the reaction Co(CH3CH(CH2)NC(CH3)NCH(CH3)CH3)* → Co* + CH3CH(CH2)NC(CH3)NCH(CH3)CH3* on Co/Si-terminated CoSi(100) precovered with 15.4 Si per nm² (in-plane cell area 1.56 nm²) was studied in rev-vdW-DF2 (remark: the surface itself rearranges; the layer is metastable), where its Co-N bond length in the transition state (breaking bond) equals 2.43 angstrom, its magnitude of the imaginary vibrational wavenumber at the saddle point, slab kept rigid equals 22 cm-1, its net atomic Bader charges summed over the adsorbate in the transition state equals -1.80 e and its change in forward activation energy on including zero-point energy equals -0.02 eV.